NbSeS (P-3m1) was studied in r2SCAN+rVV10, where its V_zz at the Nb nucleus equals -7.15 ×10²¹ V/m², its η of the EFG at Nb equals 0.00, its unsigned quadrupole coupling constant (QCC) of Nb equals 55.3 MHz, its highest ν_NQR(Nb) equals 9.22 MHz, its V_zz at the Se nucleus equals -8.11 ×10²¹ V/m² and its η of the EFG at Se equals 0.00.

Within DFT (r2SCAN), La8In3 (C2/m) is found to have a C11 of 55.0 GPa, a C12 of 27.1 GPa, a C13 of 18.7 GPa, a C22 of 65.7 GPa, a C23 of 33.6 GPa and a C33 of 46.7 GPa.

Within DFT (r2SCAN), RuP3O9 (P2_1/c) is found to have a V_zz at the Ru nucleus of -20.3 ×10²¹ V/m², a η of the EFG at Ru of 0.12, an unsigned quadrupole coupling constant (QCC) of Ru of 226 MHz and a highest ν_NQR(Ru) of 67.6 MHz.

Within hybrid DFT (HSE06), C12H9BrN2O2S (P-1) is found to have a computed band gap of 3.4 eV.

Ca4MgN (Cmcm) was studied in r2SCAN+rVV10, where its fractional change in magnetic moment per fractional change in volume equals -0.48 and its bulk modulus B equals 31.4 GPa.

LaRhAgGa2 (P4/nmm) was studied in DFT (r2SCAN), where its C11 equals 151 GPa, its C12 equals 72.4 GPa, its C13 equals 76.1 GPa, its C33 equals 117 GPa, its C44 equals 29.6 GPa and its C66 equals 43.2 GPa.

Ca3Fe2Mo2O12 (P1) was studied in r2SCAN+U, where its computed smallest valence-to-conduction band separation at the same k-point equals 2.21 eV.

Ca2ScPuN4 (P2/m) was studied in hybrid DFT (HSE06), where its computed smallest valence-to-conduction band separation at the same k-point equals 1.82 eV.

Within DFT (r2SCAN), Na4(AsO4)(OH) (Pnma) is found to have an unsigned quadrupole coupling constant (QCC) of As of 18.4 MHz and a highest ν_NQR(As) of 9.34 MHz.

Within DFT (r2SCAN), Y2VPt9 (P4/mmm) is found to have a smallest platinum–platinum separation d_min of 2.73 Å, a closest V–Pt contact distance of 2.73 Å and a closest Y–Pt contact distance of 2.85 Å.

Within hybrid DFT (HSE06), AgCuMgF6 (P-31c) is found to have a computed band gap of 1.2 eV.

Co3V(PO4)4 (Pm) was studied in r2SCAN+U, where its C44 equals 55.1 GPa, its C55 equals 51.8 GPa, its C66 equals 43.9 GPa, its C15 equals -3.6 GPa, its C25 equals 1.7 GPa and its C35 equals -12.3 GPa.

Within DFT (r2SCAN), Y2NiZn7 (P-4m2) is found to have a 450 nm reflectance of 47 %, a 550 nm reflectance of 61 %, a 633 nm reflectance of 68 % and a 650 nm reflectance of 69 %.

Within DFT (r2SCAN), filled beta-cristobalite-type CsTaN2 is found to have a volume per atom of 22 A^3/atom.

Within r2SCAN+rVV10, MnN2S2 (P-1) is found to have a convex hull distance ΔE_hull of 17 meV per atom, a cohesive energy of 4.32 eV atom⁻¹ and a theoretical density of 2.63 g/cm³.

Within r2SCAN+U+rVV10, K3AgCo2Cl8 (P-3m1) is found to have an electron eff. mass (ab plane) of 9.6 m_e and a conduction-band effective mass along c of 12 m_e.

Within hybrid DFT (HSE06), Li4SmY3Te8 (R-3m) (remark: 4f levels left out) is found to have a computed E_g^SOC of 1.25 eV.

Within r2SCAN+rVV10, C32H20Co2N2O8 (C2/m) is found to have a convex hull distance ΔE_hull of 205 meV per atom, a cohesive energy of 5.48 eV atom⁻¹ and a theoretical density of 1.77 g/cm³.

Within DFT (r2SCAN), MgAl2(AsO4)2(OH)2·8H2O (P-1) is found to have an electron m* at 15° relative to the a axis of 0.47 m_e, an effective electron mass at 20° to the b* axis of 0.52 m_e and an out-of-plane (⊥ ab) electron effective mass m* of 0.58 m_e.

Within r2SCAN+rVV10, K2BePo2 (Ibam) is found to have a conduction-band effective mass along c of 0.18 m_e, an electron m* (∥ b) of 0.18 m_e and an electron effective mass along [100] of 0.19 m_e.

Within r2SCAN+rVV10, Cu3SbTe4 (I-42m) is found to have a closest Cu–Te contact distance of 2.54 Å and a closest Sb–Te contact distance of 2.83 Å.

TlIn3S5 (C2/m) was studied in hybrid DFT (HSE06), where its computed band gap equals 2.6 eV.

Within r2SCAN+rVV10, C8H11N5 (P-1) is found to have an electron effective mass along a direction 18° from [10−1] of 10 m_e and an electron effective mass along a direction 6° from [101] of 24 m_e.

Within DFT (r2SCAN), Hf3Ni3PdAs4 (Pm) is found to have a formation energy from the elements of -0.8 eV atom⁻¹.